Computed values

Formula  Case  Functional  Remark  Potential energy V (zero for the slab at rest with the projectile far away) [eV]
single layer of WS2  one impact of a neutral 15 eV Ar atom, incident along the normal, on a line that passes 0.49 Å from S at the top and 1.42 Å from W 1.6 Å below the top, slab at 0 K, at the moment of the greatest force on the projectile  PBEsol on r2SCAN geometries  not checked against measurements; one trajectory, not a mean  6.78
amorphous InGaZnO4 (bare surface)  one impact of a neutral 35 eV Ar atom, incident along the normal, on a line that passes 0.86 Å from O 2.0 Å below the top and 1.02 Å from Zn 2.0 Å below the top, slab at 0 K, at the moment of the greatest force on the projectile  r2SCAN  not checked against measurements; one trajectory, not a mean; a learned potential made the glass  19.07
freestanding graphene  one impact of a neutral 15 eV Ar atom, incident along the normal, aimed at a point 0.1 Å from the middle of the widest gap between the top atoms, on a line that passes 1.32 Å from C at the top and 1.36 Å from C at the top, slab at 0 K, at the moment of the greatest force on the projectile  RPBE on r2SCAN geometries  not checked against measurements; one trajectory, not a mean  10.00
O-covered W(110) (14.2 O nm⁻², added to the bare surface)  one impact of a neutral 15 eV Ar atom, incident along the normal, aimed at a point 0.1 Å from the highest atom, which is O, on a line that passes 0.11 Å from O 1.2 Å above the top and 1.60 Å from W at the top, slab at 0 K, at the moment of the greatest force on the projectile  PBEsol on r2SCAN geometries  not checked against measurements; one trajectory, not a mean  7.11
rearranged form of amorphous Si3N4 with NH2 and NH  one impact of a neutral 5 eV O atom, incident along the normal, on a line that passes 1.12 Å from N 4.2 Å below the top and 0.41 Å from Si 5.2 Å below the top, slab at 0 K, at the moment of the greatest force on the projectile  r2SCAN  not checked against measurements; one trajectory, not a mean; a learned potential made the glass  0.88
fluorine-terminated silicon (100) in the 2×1 reconstruction (one F at each end of every dimer)  one impact of a neutral 75 eV Ar atom, incident along the normal, aimed at a point 0.1 Å from the highest atom, which is F, on a line that passes 0.11 Å from F 1.5 Å above the top and 0.60 Å from Si at the top, slab at 0 K, at the moment of the greatest force on the projectile  RPBE on r2SCAN geometries  not checked against measurements; one trajectory, not a mean  31.63